Computed values

Calculations on hexagonal InGaO3(0001) on a mullite-type Bi2Al4O9(100) substrate with r2SCAN+rVV10 yield a work of separation of 0.972 J/m², a shortest distance across of 1.79 Å and an interface dipole of 0.789 eV.
With r2SCAN+rVV10, we obtain for monoclinic Bi2Se3O10(100) on an orthorhombic SrNb6O16(010) substrate a work of separation of 0.636 J/m², a shortest distance across of 2.11 Å and an interface dipole of -0.292 eV.
Calculations on t-HfO2(001) on a cubic SnTe(100) substrate, lattice match 2 with r2SCAN+rVV10 yield a work of separation of 0.356 J/m², a shortest distance across of 2.76 Å and an interface dipole of 0.143 eV.
With r2SCAN+rVV10, we obtain for cubic HoTe(100) on a TiSi2(111) (Fddd) substrate a work of separation of 1.48 J/m², a shortest distance across of 2.82 Å and a contact potential of -1.43 eV.